Compound & Theory & Remark & Result \\
\hline
Si$_{0.41}$Na$_{0.32}$Al$_{0.27}$O$_{1.385}$ glass & r2SCAN+rVV10 & a learned potential made the glass & mass density (ρ) 2.40 g/cm3 \\
Ge$_{5}$S$_{5}$Sb$_{34}$Se$_{56}$ glass & r2SCAN+rVV10 & a learned potential made the glass; its conductivities tend to be high & minimum thermal conductivity at 300 K (Cahill-Pohl model) 0.26 W/(m K); Cahill-Pohl lower limit to the thermal conductivity at high T 0.26 W/(m K); longitudinal wave velocity 2.25 km/s; transverse sound velocity 1.18 km/s \\